Calculated properties

A palladium-for-silicon substitution in orthorhombic SiSe₂ (on 1 of 16 sublattice sites) was studied in HISS, where its calculated gap between filled and empty levels equals 1.502 eV.
Within GFN1-xTB (tight binding), a germanium-for-tin substitution in Nb₄SnSe₈ (space group F-43m, cubic) (on 1 of 4 sublattice sites) is found to have a calculated gap between filled and empty levels of 0.000 eV.